DFT results

Within r²SCAN, the Zr9C6As4 (01-15) surface (R-3m, no. 166) is found to have a γ_surf of 1.6 J m-2.